HSE06 run on beta-trisilicon tetranitride, V_N, charge -2, spin 1/2, on the N site with 3 Si at a mean 1.74 Å, about Cs symmetry, nucleus: N with 3 Si at 1.71 to 1.81 Å, 3.79 Å from the atom with the most spin, mean of 2 alike finished: atomic p spin population ρ_p (PAW sphere) = 0.003 electrons
HSE06 run on wurtzite GaN (P63mc), Zn on Ga's site, charge 0, spin 1/2, about Cs symmetry, nucleus: N with 3 Ga at 1.91 to 1.93 Å and 1 Zn at 1.99 Å, 3.32 Å from the atom with the most spin, mean of 2 alike finished: atomic p spin population ρ_p (PAW sphere) = 0.044 electrons
HSE06 run on wurtzite zinc monoxide, V_Zn, charge 0, spin 1, about Cs symmetry, nucleus: O with 3 Zn at 2.00 to 2.01 Å, with the most spin, mean of 2 alike finished: atomic p spin population ρ_p (PAW sphere) = 0.675 electrons
HSE06 run on baddeleyite-type hafnium(IV) oxide, Sn_Hf, charge -1, spin 1/2, about C1 symmetry, nucleus: O with 3 Hf at 2.12 to 2.19 Å and 1 Sn at 2.31 Å, 2.31 Å from the atom with the most spin (remark: this charge is never the stable one) finished: atomic p spin population ρ_p (PAW sphere) = 0.059 electrons